Sn2Ge2SeS2Te in Pm, Pm order with 22% unlike pairs / PBE (remark: doubtful: it includes the strain energy of another functional's geometry) / total energy with respect to the Pm configuration with 67% unlike-atom pairs 0.911 meV per atom